Simulation summary

Task: estimate the SevenNet-l3i5 (machine-learned potential) result for AuLi₄Mn (Cmmm, No. 65) (remark: not the ground state).
Answer: ΔHf -0.1 eV atom⁻¹

Q: What does optPBE-vdW give for MoCr₄ (R3̄m, No. 166)?
A: The ΔHf is 0.1 eV atom⁻¹.

Task: estimate the r²SCAN+rVV10 result for PbSnW₆ (Pm3̄, No. 200) (remark: doubtful: it includes the strain energy of another functional's geometry).
Answer: ΔHf 0.6 eV atom⁻¹

Task: estimate the r²SCAN+D3(BJ) result for ordered ZrS₁.₂₅Se₀.₅Te₀.₂₅ (P3m1, No. 156).
Answer: ΔHf -1.5 eV atom⁻¹

Task: estimate the RPA@PBEsol result for AuTa (P4/mmm, No. 123) (remark: doubtful: it includes the strain energy of another functional's geometry).
Answer: ΔHf 0.0 eV atom⁻¹

Q: What does DFT-r2SCAN give for TaHfVO₆ (P4₂nm, No. 102)?
A: The ΔHf is -3.3 eV atom⁻¹.

Q: What does MACE-MPA-0 (machine-learned potential) give for zinc titanium nitride (I4̄2d, No. 122)?
A: The ΔHf is -0.9 eV atom⁻¹.

Q: What does r²SCAN+rVV10 give for AuNi₃S (Pm3̄m, No. 221)?
A: The ΔHf is 0.0 eV atom⁻¹.

Q: What does r²SCAN+D3(BJ) give for NbV2Ge (Ama2)?
A: The ΔHf is -0.3 eV atom⁻¹.

Q: What does DFT-HSE06 give for BiCuLi₂S₄ (I4̄2m, No. 121) (remark: doubtful: it includes the strain energy of another functional's geometry)?
A: The ΔHf is -0.6 eV atom⁻¹.

Task: estimate the DFT (LDA) result for AgCaTeI (R3̄m, No. 166) (remark: doubtful: it includes the strain energy of another functional's geometry).
Answer: ΔHf -1.2 eV atom⁻¹

Q: What does BEEF-vdW give for V₄Co₃CdO₁₂ (Im3̄, No. 204) (remark: doubtful: it includes the strain energy of another functional's geometry)?
A: The ΔHf is -1.7 eV atom⁻¹.

Q: What does OFR2 give for K7Ag5Sb4O16 (P2) (remark: doubtful: it includes the strain energy of another functional's geometry)?
A: The ΔHf is -1.3 eV atom⁻¹.

Q: What does DFT-PBEsol give for HgCuF₅ (C2/m, No. 12)?
A: The ΔHf is -1.3 eV atom⁻¹.

Task: estimate the DFT (LDA) result for K2LiAgBr2Cl2 (Pmm2) (remark: doubtful: it includes the strain energy of another functional's geometry).
Answer: ΔHf -1.6 eV atom⁻¹

Q: What does DFT-HSE06 give for Ni₅Mo (P6̄2m, No. 189) (remark: doubtful: it includes the strain energy of another functional's geometry)?
A: The ΔHf is 0.2 eV atom⁻¹.

Q: What does DFT-PBEsol give for VFe4AlSi2 (R3m) (R3m order with 25% unlike pairs)?
A: The ΔHf is -0.6 eV atom⁻¹.

Q: What does r²SCAN+SOC give for SnGaIrCa (Cmc2₁, No. 36) (remark: doubtful: it includes the strain energy of another functional's geometry)?
A: The ΔHf is -0.6 eV atom⁻¹.

Task: estimate the DFT-PBEsol result for BaSrSn2F12 (R-3m).
Answer: ΔHf -3.1 eV atom⁻¹

Q: What does DFT-PBEsol give for Mn₂Sr₃O₅ (Immm, No. 71)?
A: The ΔHf is -2.4 eV atom⁻¹.

Q: What does DFT-r2SCAN give for VZr₂HfN₄ (C2, No. 5) (spins ferromagnetic)?
A: The ΔHf is -1.8 eV atom⁻¹.

Task: estimate the PET-OMat-S (machine-learned potential) result for WMnZr₁₀ (P1̄, No. 2).
Answer: ΔHf 0.0 eV atom⁻¹

Task: estimate the BEEF-vdW result for BeHgCuS3 (Imm2) (remark: doubtful: it includes the strain energy of another functional's geometry).
Answer: ΔHf -0.4 eV atom⁻¹

Task: estimate the DFT-HSE06 result for PdRuTi₄ (P4/mmm, No. 123) (remark: doubtful: it includes the strain energy of another functional's geometry).
Answer: ΔHf -0.6 eV atom⁻¹

Task: estimate the DFT-r2SCAN result for Ni5AuCu4Bi2 (Cm).
Answer: ΔHf 0.2 eV atom⁻¹

Q: What does PET-OMat-S (machine-learned potential) give for CoLiNa₂H₆ (Fm3̄m, No. 225)?
A: The ΔHf is -0.3 eV atom⁻¹.

Q: What does rev-vdW-DF2 give for ordered SnCdSe₀.₅Te₁.₅ (P3m1, No. 156)?
A: The ΔHf is -0.1 eV atom⁻¹.

Task: estimate the DFT-PBEsol result for GaW₄GeC₂ (P6̄m2, No. 187).
Answer: ΔHf 0.0 eV atom⁻¹

Q: What does DFT-PBEsol give for Pb₃Zn₄Se₃Te₄ (R3m, No. 160)?
A: The ΔHf is -0.3 eV atom⁻¹.

Q: What does DFT-r2SCAN give for Cu₂Fe₄Ti₅Ta (I4/mmm, No. 139)?
A: The ΔHf is -0.1 eV atom⁻¹.

Q: What does DFT-r2SCAN give for V₂CaBaO₇ (C2, No. 5)?
A: The ΔHf is -3.0 eV atom⁻¹.

Q: What does DFT-PBEsol give for Cu₂MgSiS₂TeSe (Cc, No. 9)?
A: The ΔHf is -0.4 eV atom⁻¹.